When Ni2PtAl3 (space group P4/mmm) is calculated with r2SCAN, the N(E_F) is 0.36 per eV per atom.

When Nb4CP2 (space group P-62m) is calculated with r2SCAN, the N(E_F) is 0.51 per eV per atom.

When Ni5Cu7 (space group C2/m) is calculated with r2SCAN, the N(E_F) is 0.70 per eV per atom.

When LaYIn3 (space group Cmcm) is calculated with r2SCAN, the N(E_F) is 0.56 per eV per atom.

We ran r2SCAN on Sc2Mn4Si5 (space group Ibam) and found that its N(E_F) is 0.34 per eV per atom.

When Y2Pt4AgAl3 (space group P-4m2) is calculated with r2SCAN, the N(E_F) is 0.45 per eV per atom.

When RbV3Sb5 (space group P6/mmm) is calculated with r2SCAN+rVV10, the N(E_F) is 0.33 per eV per atom.

When Ba3SrGa2 (space group Pmc21) is calculated with r2SCAN, the N(E_F) is 0.97 per eV per atom.

We ran r2SCAN on CaIrZnGe2 (space group I-4m2) and found that its N(E_F) is 0.49 per eV per atom.

When Ni4PtCu15 (space group P4/mmm) is calculated with r2SCAN, the N(E_F) is 0.52 per eV per atom.

We ran r2SCAN on VRuPd (space group Cmc2_1) and found that its N(E_F) is 0.66 per eV per atom.

We ran r2SCAN on Y12Co6Pd (space group Im-3) and found that its N(E_F) is 0.80 per eV per atom.

We ran r2SCAN on Sr2IrN2 (space group I4/mmm) and found that its N(E_F) is 0.47 per eV per atom.

We ran r2SCAN on Ni7Si3 (space group C2/m) and found that its N(E_F) is 0.52 per eV per atom.

We ran r2SCAN on YMnPd6 (space group P4/mmm) and found that its N(E_F) is 0.75 per eV per atom.

When Mg5Au4Ga4 (space group I4/m) is calculated with r2SCAN, the N(E_F) is 0.32 per eV per atom.

We ran r2SCAN on Hf4ZnGa11 (space group P4mm) and found that its N(E_F) is 0.22 per eV per atom.

When RuIrB2 (space group P-6m2) is calculated with r2SCAN, the N(E_F) is 0.30 per eV per atom.

When RhIrO4 (space group Cmmm) is calculated with r2SCAN, the N(E_F) is 0.45 per eV per atom.

We ran r2SCAN on La6Co13Sb (space group I4/mcm) and found that its N(E_F) is 0.70 per eV per atom.

We ran r2SCAN on BaPd3AsP (space group Cmcm) and found that its N(E_F) is 0.43 per eV per atom.

We ran r2SCAN on La2In3Ge3 (space group Pmmm) and found that its N(E_F) is 0.51 per eV per atom.

We ran r2SCAN on Pd2CuGa (space group P4/mmm) and found that its N(E_F) is 0.18 per eV per atom.

We ran r2SCAN on Ba2Ir2Sn2N (space group C2/m) and found that its N(E_F) is 0.54 per eV per atom.